{"formula": "tetragonal TaW4 (501)", "sg": "No. 87", "xc": "DFT-r2SCAN", "surface energy γ [J/m²]": 3.68}
{"formula": "cubic FeSi (110)", "sg": "No. 221", "case": "nonmagnetic calculation", "xc": "DFT-r2SCAN", "surface energy γ [J/m²]": 1.86}
{"formula": "orthorhombic YCoSn (201)", "sg": "No. 62", "xc": "DFT-r2SCAN", "surface energy γ [J/m²]": 1.32}
{"formula": "ScNi27Si26", "sg": "Pm-3m", "case": "(110) surface, no spin", "xc": "DFT-r2SCAN", "remark": "perhaps lowered by a distortion", "surface energy γ [J/m²]": 0.59}
{"formula": "tetragonal Fe5SiB2 (213)", "sg": "No. 140", "xc": "DFT-r2SCAN", "surface energy γ [J/m²]": 2.39}
{"formula": "Mg7CdTa16O48", "sg": "Fmmm", "case": "(100) surface", "xc": "DFT-r2SCAN", "surface energy γ [J/m²]": 1.22}
{"formula": "NiAs-type ScTe (20-21)", "sg": "No. 194", "xc": "r2SCAN+rVV10", "surface energy γ [J/m²]": 0.91}
{"formula": "tetragonal BaPbBr2F2 (110)", "sg": "No. 99", "xc": "DFT-r2SCAN", "surface energy γ [J/m²]": 0.36}